tetragonal Mg2LiInS4 in I-42m, tetragonal
functional: r2SCAN
remark: without LO-TO splitting
maximum zone-center phonon frequency (no LO-TO splitting): 365 cm-1

trigonal Co2NiSi6 in P-3m1, trigonal
functional: r2SCAN
cell length a: 3.760 Å
c: 9.263 Å
crystal density: 5.052 g/cm³
nearest-neighbor distance averaged over all atoms: 2.284 Å

tetragonal NaTaN2 in I-42d, tetragonal
functional: DD-r2SCANH
calculated bandgap energy: 4.2 eV

rhombohedral InBNP in R3m, rhombohedral, pressure: 15 GPa
functional: HSE06
calculated bandgap energy: 1.2 eV

beta1-Cu3Al in Fm-3m, -1% uniaxial strain along [001]
functional: r2SCAN
frequency of the lowest Γ-point optical mode (negative values denote imaginary frequencies): 163.8 cm-1

orthorhombic SrMgZnAl2 in Imm2, orthorhombic
functional: r2SCAN
intrinsic resistivity at 300 K: 12 μΩ·cm

rhombohedral Sc3N2 in R-3m, rhombohedral
functional: r2SCAN
cell length a: 3.208 Å
c: 23.99 Å
crystal density: 3.795 g/cm³
nearest-neighbor distance averaged over all atoms: 2.204 Å

trigonal MgLaNi2Bi2 in P-3m1, trigonal
functional: r2SCAN+rVV10
remark: doubtful: it includes the strain energy of another functional's geometry
E_form: -0.4 eV atom⁻¹

tetragonal MgCd2HgS4 in I-42m, tetragonal
functional: PBEsol
average electron effective mass: 0.14 m0

orthorhombic ScBiAs2O8 in Pnc2, orthorhombic
functional: r2SCAN
static dielectric constant: 29

orthorhombic Lu2Pd2Si in Immm, orthorhombic
functional: PBEsol+DMFT
maximum PM-phase persistent d-shell moment: 0.021 μ_B
maximum equal-time d-shell moment: 0.768 μ_B
quasiparticle mass renormalisation: 1.007

tetragonal MgIn2GeN4 in I-4, tetragonal
functional: PBEsol
frequency of the lowest Γ-point optical mode (negative values denote imaginary frequencies): 135.9 cm-1